Calculated properties

Crystal	System	Functional	Remark	Infrared intensity (per cell, field normal to the surface) [km/mol]
one-third dissociated H2S monolayer on zinc-blende ZnS(110) (one molecule per surface Zn, fragments SH and H)	band of the rock of SH2 bonded to Zn (mixed with the wag of SH2 bonded to Zn; 3 modes per cell) at the reacting site before the step S-H* + MoO2Cl2 → S-MoO2Cl* + HCl, in-plane cell area of 1.2 nm²	r²SCAN+rVV10	not checked against measurements	6.2
clean Cu(111)	band of the C-H stretch of CH bonded to two C and Cu (4 modes per cell) at the reacting site after the step RuCp2 → Ru(C5H5)* + C5H5*, in-plane cell area of 0.9 nm²	PBEsol	not checked against measurements; the product may have lower forms	0.2
α-cristobalite SiO2(101) with 4.9 single silanols per nm²	band of the antisymmetric deformation of CH3 bonded to Si (6 modes per cell) at the reacting site before the step O-SiMe3* + AlMe2(OiPr) → O-AlMe(OiPr)* + SiMe4 (earlier: SiMe3(NMe2) binds at O-H and loses NMe2 as HNMe2), 1.6 nm² cell	PBEsol	not checked against measurements	11
β-Si3N4(0001) with surface densities of 6.0 nm⁻² for NH2 and 6.0 nm⁻² for NH	band of the rock of NH2 bonded to Si (2 modes per cell) at the reacting site before the step N-HfCl(NH2)2* + NH3 → N-Hf(NH2)3* + HCl (earlier: HfCl4 binds at N-H and loses Cl as HCl, then NH3 replaces the grafted group's Cl with NH2, releasing HCl (twice)), in-plane cell area of 1.5 nm²	rev-vdW-DF2	not checked against measurements	3.4
otherwise H-covered Si(110)	band of the bend of GeH bonded to Ge and two Si (2 modes per cell) at the reacting site after the step PH3(g) → PH2* + H* (at two bonded surface atoms (bare Ge and bare Ge)), 1.3 nm² cell	PBEsol	not checked against measurements; the product may have lower forms	0.9
hydroxylated alpha-Al2O3 (0001) carrying 15.3 × 10¹⁴ bridging OH/cm²	band of the Mo-Cl stretch of Cl bonded to Mo (mixed with the skeletal bend at Mo bonded to three Cl and two O; the higher in wavenumber of 2 such; 2 modes per cell) at the reacting site after the step O-MoCl4* + H2O → O-MoCl3(OH)* + HCl (earlier: MoCl5 binds at O-H and loses Cl as HCl), in-plane cell area of 1.4 nm²	PBEsol	not checked against measurements; the product may have lower forms; less sure, as it couples to atoms that were held	11
In0.5Ga0.5P(001)-(2×2):H	band of the P-H stretch of PH bonded to Ga, In and P (one mode per cell) at the reacting site before the step PH3(g) + H* → PH2* + H2(g) (at a surface P atom; with one H on each dimer), in-plane cell area of 1.3 nm²	rev-vdW-DF2	not checked against measurements	2.5
AlN(10-10) surface with each top-layer Al capped by one NH2 and each top-layer N by one H	band of the N-H stretch of NH bonded to three Al (one mode per cell) at the reacting site after the step N-H* + N-Hf(NH2)3* → (N)2Hf(NH2)2* + NH3 (earlier: HfCl4 binds at N-H and loses Cl as HCl, then NH3 replaces the grafted group's Cl with NH2, releasing HCl (three times)), in-plane cell area of 0.9 nm²	r²SCAN+rVV10	not checked against measurements; the product may have lower forms	10